Calculated properties

When a two-dimensional crystal of MoSSe is calculated with SCAN, the calculated largest E$_g$ near the Fermi energy is 1.643 eV and the calculated energy gap between occupied and unoccupied states is 1.643 eV. We ran r2SCANh on Sb at the S position (3-fold site) in bismuth trisulfide (#166) (4.76% Sb doping) and found that its calculated largest E$_g$ near the Fermi energy is 0.662 eV and its calculated energy gap between occupied and unoccupied states is 0.000 eV. Measurements on undoped Bi2S3 (Pnma) find a band gap of 1.3 eV (direct). We ran PBE+D3(BJ) on yttrium sesquiselenide (#166) and found that its V/N is 27.4 A^3/atom. We ran PET-OMat-S+D3(BJ) (machine-learned potential) on Pb at the Li position in Nowotny–Juza lithium zinc phosphide (1 in every 16 substituted) and found that its substitution energy E$_{sub}$ is 4.35 eV. We ran LDA on VWSe$_4$ (#187) and found that its density of states within about 0.4 eV of the Fermi energy is 0.334 states/eV per atom, its spin polarisation of the electronic states near the Fermi level is -15.67 % and its largest single-site spin moment (m$_{max}$) is 0.852 μ_B. We ran PBE on B at the F position in Li$_2$F (#164) (1 in every 9 substituted) and found that its cell parameter a is 2.913 Å, its lattice parameter c is 5.056 Å, its mean distance between the dopant and its 6 nearest neighbours is 2.196 Å and its relative variation of the volume per atom is 1.864 %. We ran PBE on a CdMg$_3$O$_4$(0 1 0) slab (#12) (t$_{film}$ = 7.7 Å) and found that its surface energy per unit area is 1.72 J/m2. When a two-dimensional crystal of anhydrous lithium hydroxide (#129) (2 monolayers) is calculated with r2SCAN+D4, the IP is 5.28 eV.